## (110) Ta<sub>12</sub>NbO<sub>33</sub> surface [C2, #5], half a layer of O termination above 2 O and O
DFT-r2SCAN results
work function: 7.34 eV

## (10-11) Y<sub>8</sub>SiSe<sub>4</sub>S<sub>3</sub> surface [R-3m, #166], half a layer of Se<sub>2</sub>S<sub>2</sub> termination above 2 Y
DFT-r2SCAN results
mean surface energy: 1.15 J/m²
mean tensile surface stress averaged over directions: 0.9 N/m

## TaVO<sub>5</sub> [P2<sub>1</sub>/c, #14], fluorine replacing oxygen, 4e position (0.01, 0.52, 0.26), grown under conditions most conducive to this defect
r²SCAN with HSE06 band edges results
remark: further charges may be stable
formation energy with Fermi level at valence band top (charge +1): -2.65 eV
formation energy with Fermi level at valence band top (charge 0): 0.51 eV

## Li2Mg2(SO4)3 [Pbcn], N on O's site, site 8d at 0.18 0.17 0.74
r²SCAN with HSE06 band edges results
zero phonon line (electron capture at charge 0): 4.72 eV
relaxation energy (electron capture at charge 0): 1.61 eV
mean phonon energy (electron capture at charge 0): 96 meV
lower bound on the Huang Rhys factor (electron capture at charge 0): 16.7
classical barrier to nonradiative capture (electron capture at charge 0): 1.50 eV
emission peak if radiative (electron capture at charge 0): 3.11 eV

## (010) ZnInAlO<sub>4</sub> surface [Cmcm, #63], 2 O termination above Zn, from the bulk band edges
DFT-HSE06 results
ionization potential: 8.71 eV

## (011) RbH<sub>2</sub>PO<sub>3</sub> surface [P2<sub>1</sub>/c, #14], H termination above H and O, from the bulk band edges
DFT-r2SCAN results
ionization potential: 6.80 eV

## GaAlTe3 [Cc], Mg on Ga's site, in the growth that favours it most
r²SCAN+rVV10 with HSE06 band edges results
formation energy with Fermi level at valence band top (charge 0): 1.01 eV
formation energy with Fermi level at valence band top (charge -1): 1.06 eV

## K2Zr(BO3)2 [R-3m], N on O's site
r²SCAN with HSE06 band edges results
emission width at 300 K (electron capture at charge 0): 0.80 eV

## Nb<sub>2</sub>CSe<sub>2</sub> [P-3m1, #164]
r²SCAN+rVV10 results
volume: 17.4 Å³/atom

## Fe2B7 [Pbam], (100) surface, ending in Fe over 3 B
DFT-r2SCAN results
work function: 5.38 eV

## SrV<sub>13</sub>O<sub>18</sub> [P1, #1], neutral oxygen-site vacancy, 1a site (0.04, 0.46, 0.68), O-rich conditions
r²SCAN+U results
change of net moment: 0.0 μB

## Rb2Li2SiO4 [P-1], O vacancy, site 2i at 0.23 0.21 0.9
r²SCAN with HSE06 band edges results
remark: further charges may be stable
zero phonon line (hole capture at charge 0): 2.98 eV
relaxation energy (hole capture at charge 0): 1.25 eV
mean phonon energy (hole capture at charge 0): 69 meV
lower bound on the Huang Rhys factor (hole capture at charge 0): 18.0
classical barrier to nonradiative capture (hole capture at charge 0): 0.60 eV
emission peak if radiative (hole capture at charge 0): 1.73 eV

## VO2(M2) [C2/m]
r²SCAN+U results
formation energy: -2.46 eV/atom
experiment: V2O4 (α, P21/c): formation enthalpy = -341.1 kcal/mol (298 K)

## Sn<sub>5</sub>W<sub>8</sub>O<sub>22</sub> [P6<sub>3</sub>/m, #176], tungsten-site vacancy, Wyckoff site 12i, x = 0.06, y = 0.22, z = 0.56
r²SCAN with HSE06 band edges results
remark: further charges may be stable
transition level above valence band (+4/+2): 0.32 eV
transition level below conduction band (+4/+2): 2.04 eV
transition level above valence band (+2/0): 0.75 eV
transition level below conduction band (+2/0): 1.60 eV
transition level above valence band (0/-1): 1.23 eV
transition level below conduction band (0/-1): 1.13 eV

## Ca3Al3NbSi2O14 [P321], La on Ca's site, in the growth that favours it most
r²SCAN with HSE06 band edges results
remark: further charges may be stable
formation energy with Fermi level at valence band top (charge +1): -3.85 eV
formation energy with Fermi level at valence band top (charge 0): 0.38 eV

## Ga4GeSb2Te [I-42m], N on Ge's site
r²SCAN+rVV10 with HSE06 band edges results
unpaired electrons (charge +1): 0.00
unpaired electrons (charge 0): 1

## Ca3Al2N4 [C2/c], Si on Al's site
DFT-HSE06 results
transition level above valence band (+1/0): 3.69 eV
transition level below conduction band (+1/0): 0.06 eV

## SrP<sub>3</sub> [C2/m, #12], carbon replacing phosphorus, Wyckoff 4i, x = 0.33, y = 0, z = 0.34, growth conditions giving the defect its lowest formation energy
r²SCAN with HSE06 band edges results
remark: further charges may be stable
formation energy with Fermi level in mid gap: 1.99 eV

## (100) Aurivillius-phase SrBi<sub>2</sub>Ta<sub>2</sub>O<sub>9</sub> surface [Cmc2<sub>1</sub>, #36], half a layer of O termination above Bi, from the bulk band edges
DFT-r2SCAN results
ionization potential: 7.95 eV

## (11-21) Ca<sub>6</sub>Sn<sub>2</sub>Ge surface [P-62m, #189], 2 Sn termination above 2 Ca
DFT-r2SCAN results
work function: 3.79 eV

## (100) RhSn surface [P2<sub>1</sub>3, #198], RhSn termination above Sn
DFT-r2SCAN results
outer atoms move out from slab middle (Sn): 0.00 Å
outer atoms move out from slab middle (Rh): -0.27 Å

## Er<sub>4</sub>Rh<sub>7</sub>Ge<sub>6</sub> [Im-3m, #229], neutral rhodium-site vacancy, 12d (0.25, 0, 0.5), Rh-rich chemical potentials
DFT-r2SCAN results
formation energy: 2.16 eV

## (110) TiSnO<sub>4</sub> surface [I4<sub>1</sub>md, #109], 2 O termination above TiSn
DFT-r2SCAN results
outer atoms move out from slab middle (O): 0.08 Å

## (110) chalcopyrite BeGeN<sub>2</sub> surface, BeGeN<sub>2</sub> termination above BeGeN<sub>2</sub>
DFT-r2SCAN results
filled surface states above valence top: 0.37 eV
empty surface states below conduction bottom: 0.94 eV
tensile surface stress averaged over directions: -0.4 N/m